{"compound": "monoclinic zirconium(IV) oxide", "space_group": "P2₁/c", "system": "O-site Se, charge +1, spin 1/2, on the O site with 3 Zr at a mean 2.09 Å, about C1 symmetry, nucleus: Zr with 6 O at 2.05 to 2.28 Å and 1 Se at 2.54 Å, 2.54 Å from the atom with the most spin", "method": "HSE06", "remark": "this charge is never the stable one; the isotropic part is numerically unsure by about 3 MHz; the isotropic part lacks core polarization", "⁹¹Zr principal hyperfine coupling constant of smallest magnitude [MHz]": -10.0, "A(⁹¹Zr) principal value (middle in magnitude) [MHz]": -10.8, "⁹¹Zr principal hyperfine coupling constant of largest magnitude [MHz]": -25.0}
{"compound": "hexagonal La2O3", "space_group": "P-3m1", "system": "Zr on La's site next to interstitial O, charge +2, spin 1/2, about C1 symmetry, nucleus: Zr with 6 O at 2.05 to 2.33 Å, part of the defect, 2.33 Å from the atom with the most spin", "method": "HSE06", "remark": "the isotropic part is numerically unsure by about 3 MHz; the isotropic part lacks core polarization", "⁹¹Zr principal hyperfine coupling constant of smallest magnitude [MHz]": 8.38, "A(⁹¹Zr) principal value (middle in magnitude) [MHz]": 8.75, "⁹¹Zr principal hyperfine coupling constant of largest magnitude [MHz]": 9.27}
{"compound": "α-aluminum(III) oxide", "space_group": "R3̄c", "system": "Al-site Zr adjacent to a H interstitial, charge +1, spin 1/2, about C1 symmetry, nucleus: Zr with 1 H at 1.93 Å and 6 O at 1.99 to 2.14 Å, part of the defect, 1.93 Å from the atom with the most spin", "method": "HSE06", "remark": "this charge is never the stable one; the isotropic part is numerically unsure by about 3 MHz; the isotropic part lacks core polarization", "⁹¹Zr principal hyperfine coupling constant of smallest magnitude [MHz]": -35.6, "A(⁹¹Zr) principal value (middle in magnitude) [MHz]": -39.2, "⁹¹Zr principal hyperfine coupling constant of largest magnitude [MHz]": -98.5}
{"compound": "HfZrO4", "space_group": "Pc", "system": "Ga on Hf's site next to Sc on Hf's site, polar orthorhombic phase, Hf and Zr in alternate (001) planes, charge -1, spin 1/2, about C1 symmetry, nucleus: Zr with 7 O at 2.02 to 2.34 Å, 2.34 Å from the atom with the most spin", "method": "HSE06", "remark": "this charge is never the stable one; the isotropic part is numerically unsure by about 3 MHz; the isotropic part lacks core polarization", "⁹¹Zr principal hyperfine coupling constant of smallest magnitude [MHz]": 5.88, "A(⁹¹Zr) principal value (middle in magnitude) [MHz]": 6.65, "⁹¹Zr principal hyperfine coupling constant of largest magnitude [MHz]": 7.18}